Co3La7Y [P3m1] by DFT (r2SCAN) → plasma frequency 2.46 eV, Fermi velocity vF (rms) 2.51 ×10⁵ m/s, ρλ 22.7 ×10⁻¹⁶ Ω m², lowest plasma frequency ωp 1.95 eV, maximum plasma energy ħω_p 2.68 eV, resistivity–mean free path product along the best axis 19.3 ×10⁻¹⁶ Ω m²
AgKSe2TeZr [P21/m] by r2SCAN+rVV10 → plasma frequency 0.21 eV, Fermi velocity vF (rms) 1.59 ×10⁵ m/s, lowest plasma frequency ωp 0.10 eV, maximum plasma energy ħω_p 0.31 eV, resistivity–mean free path product along the best axis 965 ×10⁻¹⁶ Ω m²
In2Sr [P63/mmc] by DFT (r2SCAN) → plasma frequency 1.53 eV, Fermi velocity vF (rms) 5.07 ×10⁵ m/s, ρλ 113 ×10⁻¹⁶ Ω m², lowest plasma frequency ωp 1.09 eV, maximum plasma energy ħω_p 1.71 eV, resistivity–mean free path product along the best axis 92.7 ×10⁻¹⁶ Ω m²
CaPd9Sn2 [P4/mmm] by DFT (r2SCAN) → plasma frequency 2.86 eV, Fermi velocity vF (rms) 3.20 ×10⁵ m/s, ρλ 22.3 ×10⁻¹⁶ Ω m², lowest plasma frequency ωp 2.61 eV, maximum plasma energy ħω_p 2.98 eV, resistivity–mean free path product along the best axis 21.8 ×10⁻¹⁶ Ω m²